Simulation summary

rhombohedral Ge2SiSn (R3m, rhombohedral), neutral Sn vacancy (VSn) (site 1 of 2), 32-atom supercell, referenced to the pure elements / r²SCAN (remark: doubtful: it includes the strain energy of another functional's geometry) / formation enthalpy 1.9 eV
hexagonal Al9BaFe2 (P6/mmm, hexagonal), neutral O in an interstitial position (O_i), 24-atom supercell, referenced to the pure elements / LDA (remark: doubtful: it includes the strain energy of another functional's geometry) / formation enthalpy -2.0 eV
orthorhombic CaF7HSr3 (Amm2, orthorhombic), neutral Ca self-interstitial (Ca_i), 24-atom supercell, referenced to the pure elements / PW91 (remark: doubtful: it includes the strain energy of another functional's geometry) / formation enthalpy 4.1 eV
Sc5N4P (R-3m), neutral Sc vacancy (site 2 of 3), 30-atom cell, from the pure elements / r²SCAN / formation enthalpy 6.4 eV
epsilon-HfH2 (I4/mmm), neutral Hf vacancy, 48-atom cell, H-rich / PBEsol / formation enthalpy 0.3 eV
S7SeW4, neutral S vacancy (VS) (site 3 of 3) in a sheet, 36-atom supercell, referenced to the pure elements / r²SCAN / formation enthalpy 3.2 eV
trigonal CGe3Si2 (P3m1, trigonal), neutral C vacancy (VC), 24-atom supercell, referenced to the pure elements / optB88-vdW (remark: doubtful: it includes the strain energy of another functional's geometry) / formation enthalpy -2.2 eV
orthorhombic GeSi11 (Pmm2, orthorhombic), neutral Si vacancy (VSi) (site 3 of 7), supercell of 24 atoms, under silicon-rich conditions / PBE / formation enthalpy 3.5 eV
rhombohedral As3Sn4 (R-3m, rhombohedral), neutral Sn self-interstitial (Sn_i), supercell of 28 atoms, under tin-rich conditions / LDA (remark: doubtful: it includes the strain energy of another functional's geometry) / formation enthalpy 1.5 eV
coesite (silica), neutral O vacancy (VO) (site 3 of 5), supercell of 24 atoms, under oxygen-rich conditions / PBEsol / formation enthalpy 6.1 eV
WMoSe2Te2 (P-6m2), neutral Te vacancy, 24-atom cell, from the pure elements / vdW-DF-cx (remark: doubtful: it includes the strain energy of another functional's geometry) / formation enthalpy 2.4 eV
TaNiSi (F-43m), neutral Si vacancy, 24-atom cell, from the pure elements / PBE (remark: doubtful: it includes the strain energy of another functional's geometry) / formation enthalpy 1.7 eV